Calculated properties

Rh4Co in I4/m, (110) surface, 12.5 Å film | EV93 | magnetic moment: 0.64 μ_B/atom
V2Au3 in P4/nmm, (110) surface, 7.0 Å film | r2SCAN meta-GGA (remark: not the ground state; doubtful: the cells may be in different spin or electronic states, so their differences needn't come from the stated change) | magnetic moment: 0.73 μ_B/atom
(11-20) BaIr surface in R-3m, No. 166, 8.7 Å film | HSE06 hybrid DFT | magnetic moment: 0.26 μ_B/atom
IrIn2O6 in P42/mnm, No. 136 | HSE06 hybrid DFT | magnetic moment: 0.11 μ_B/atom
BaCo2O3 in P2/m, No. 10 | DFT (PBEsol) (remark: doubtful: it relaxed to a cell whose proportions differ from the given one's by over 8%) | magnetic moment: 0.43 μ_B/atom
MnCoPtGa in F-43m, No. 216 | HSE06 hybrid DFT | magnetic moment: 1.34 μ_B/atom
(001) CoCr2Te4 surface in C2/m, No. 12, 11.6 Å film | HSE06 hybrid DFT | magnetic moment: 1.02 μ_B/atom
(111) Co3Si surface in Pm-3m, No. 221, 11.9 Å film | r2SCAN meta-GGA | magnetic moment: 0.98 μ_B/atom
Pt5Ni4 in C2/m, No. 12 | mBEEF | magnetic moment: 0.60 μ_B/atom
Fe7Co in Fm-3m | DFT (PBEsol) (remark: doubtful) | magnetic moment: 0.38 μ_B/atom
CoNiCu5 in C2/c | HISS | magnetic moment: 0.41 μ_B/atom
(010) potassium manganese trichloride surface in P21/m, No. 11, 7.8 Å film | r2SCAN meta-GGA (remark: not the ground state) | magnetic moment: 1.00 μ_B/atom
(11-20) CoPtNi3 surface in R3m, No. 160, 5.1 Å film | r2SCAN meta-GGA | magnetic moment: 0.92 μ_B/atom
Co8Al in I4/mmm, No. 139 | HSE06 hybrid DFT | magnetic moment: 1.54 μ_B/atom
Ru4CoNi2 in Fmm2, No. 42 | DFT (PBEsol) | magnetic moment: 0.10 μ_B/atom
(100) Fe5Co3 surface in I4/mmm, No. 139, 5.9 Å film | HISS (remark: doubtful: the cells may be in different spin or electronic states, so their differences needn't come from the stated change) | magnetic moment: 2.60 μ_B/atom
MoRhCo2 in P3m1 | DFT-LDA | magnetic moment: 0.70 μ_B/atom
Fe3Ga, thin film exposing the (10-10) face, about 13 Å thick, with Co for the outermost Fe | DFT (PBEsol) | magnetic moment: 1.54 μ_B/atom
(001) manganese disilicide surface in I4/mmm, No. 139, 14.6 Å film | LDA (VWN) (remark: doubtful: the run may have ended in a false, metastable or unconverged electronic or spin state) | magnetic moment: 0.00 μ_B/atom
(11-20) PtNi2Cu3 surface in P-6m2, No. 187, 3.9 Å film | HSE06 hybrid DFT | magnetic moment: 0.40 μ_B/atom
(110) Zr2MnRh surface in P4/mmm, No. 123, 11.3 Å film | r2SCAN meta-GGA | magnetic moment: 0.47 μ_B/atom
FeRh2Al3 in P4/mmm, (110) surface, 8.3 Å film | r2SCAN meta-GGA | magnetic moment: 0.32 μ_B/atom
Pt4NiCu5, (100) film, about 13 Å thick (on the ordered crystal's own axes) | HSE06 hybrid DFT | magnetic moment: 0.18 μ_B/atom
CsCl-type ScCo | DFT (PBEsol) | magnetic moment: 0.05 μ_B/atom
La3FeC3 in Cmcm, (001) surface, 5.4 Å film | r2SCAN meta-GGA | magnetic moment: 0.34 μ_B/atom
(100) MnCoNi2 surface in I4/mmm, No. 139, 6.9 Å film | N12 | magnetic moment: 1.44 μ_B/atom
NbPtCu, thin film exposing the (11-20) face, about 9 Å thick, with Mn for the outermost Cu | DFT (PBEsol) | magnetic moment: 0.56 μ_B/atom
MgVI4 in P2/m, No. 10 | HISS | magnetic moment: 0.50 μ_B/atom
Sc4TiIn5 in P4/mmm, No. 123 | DFT (PBEsol) (remark: doubtful: two programs disagree under PBEsol) | magnetic moment: 0.16 μ_B/atom
(100) VWRu surface in P4/nmm, No. 129, 4.5 Å film | DFT (PBEsol) | magnetic moment: 0.10 μ_B/atom
VFe2Pt2 in C2/m, (110) surface, 9.5 Å film | DFT (PBEsol) (remark: doubtful) | magnetic moment: 0.82 μ_B/atom
FePd2Mn3Ni9 in Imm2, No. 44 | DFT (PBEsol) | magnetic moment: 1.22 μ_B/atom